| Formula | Symmetry | System | Functional | Remark | Threshold defect concentration (lowering the lattice thermal conductivity at 300 K by 10%) [cm⁻³] | Threshold defect concentration (lowering the lattice thermal conductivity at 300 K by 50%) [cm⁻³] |
|---|---|---|---|---|---|---|
| 4H-SiC | P63mc | interstitial Mg, 4H polytype, charge +2, no free-carrier scattering, averaged over directions | HSE06 (partly with r2SCAN force constants) + T-matrix and Boltzmann transport | the same calculation in r2SCAN missed its lab check on dopants that give free carriers; the defect's scattering is probably a little low; from a small supercell, whose images affect the defect strongly | 1e+19 | 2.2e+20 |